one Fe atom on free-standing monolayer 1H-WS2 with O in place of one S of the upper face (where it lands from above) was studied in r2SCAN+rVV10, where its net Bader charge of Fe equals 0.62 e, its m_Hirshfeld(Fe) equals 3.58 μB, its M_tot equals 4 μB, its shortest Fe-O distance equals 2.07 Å, its shortest Fe-S distance equals 2.32 Å and its shortest Fe-W distance equals 2.70 Å.
A C atom (in C7H9; bonded to 3 C, and to Ru of the surface) of the adsorbed product of the step Ru(EtCp)2 → Ru(EtCp)* + EtCp* on Ru(0001) with one hcp-bound O atom per four top-layer Ru atoms (2×2 periodicity) (at a coverage of 0.99/nm²) was studied in r2SCAN+rVV10 (remark: the product may have lower forms), where its minimum bond distance r_min(C–C) equals 1.43 Å, its longest C-C bond distance equals 1.50 Å, its adsorbate–surface C–Ru bond length equals 2.28 Å and its height h above the top non-H atom of the adsorbate-free slab equals 1.2 Å.
AlN with dual cation substitution by Mg (8.33%) and Hf (8.33%) in the layered-hexagonal (h-BN-type) phase, layers held planar (cell and ions relaxed to zero stress, single Al₄₀Mg₄Hf₄N₄₈ SQS cell) was studied in HSE06 on r2SCAN+rVV10 geometries (remark: not checked against measurements), where its energy difference from the wurtzite phase, E − E_wurtzite equals 143.9 meV per formula unit.
Al(EtCp)Cl2 adsorbed on Al/Ir-terminated IrAl(110) was studied in RPBE//rev-vdW-DF2 (remark: the same calculation in rev-vdW-DF2 missed its lab check on binding energies), where its free energy of adsorption with harmonic vibrational contributions at 200 °C and 10 Pa equals 0.40 eV, its free energy of adsorption with harmonic vibrational contributions at 300 °C and 10 Pa equals 0.71 eV and its free energy of adsorption with harmonic vibrational contributions at 400 °C and 10 Pa equals 1.02 eV.
An In atom (bonded to 4 O; to 5 O without the defect; 3.60 Å from the defect) at an O vacancy holding two H (charge +2; as one H on metal and a hydroxyl; the missing O was bonded to 2 Ga and 1 Zn; nearest metals Ga at 1.7 Å, Zn at 1.9 Å, Ga at 2.5 Å, Ga at 3.1 Å and In at 3.5 Å) in In-Ga-Zn oxide (amorphous, 1:3:2 metal atomic ratio) was studied in r2SCAN meta-GGA (remark: such values missed their lab check, which had only other elements; a learned potential made the glass), where its ¹¹⁵In nuclear quadrupole coupling constant (C_Q) equals 318 MHz and its EFG tensor asymmetry equals 0.32.
an unsupported (100) nanosheet comprising 4 cationic layers of orthorhombic Pca21-Hf₀.₅Zr₀.₅O₂ (polar axis: c, cation order: alternating Hf/Zr planes, in-plane lattice: relaxed, areas: as cut, adsorbates: none, face labels: by as-cut polarization) was studied in HSE06 on r2SCAN+rVV10 geometries (remark: not checked against measurements), where its polymorph energy of the bulk from which the slab was cut, measured from the monoclinic (P21/c) bulk equals 66.5 meV per cation.
The C_O defect in monoclinic zirconia (charge +3, at a 3-fold site of O, C1 symmetry, local vibrational mode: the 2nd highest of 2, mainly a stretch of O-C) was studied in r2SCAN meta-GGA, where its proportion of the vibrational mode's kinetic energy localised on the carbon of the defect equals 0.65, its normalized kinetic energy distribution (KED) weight in the mode for a neighboring O atom 1.40 Å away from the defect's C equals 0.27 and its normalized kinetic energy distribution (KED) weight in the mode for a neighboring O atom 1.38 Å away from the defect's C equals 0.04.
Br on Te's site in trigonal Te in P3121 was studied in DD-RSH-CAM (remark: a charge may not be stable; this method missed its lab check), where its lowest charge state that is stable equals -1 e.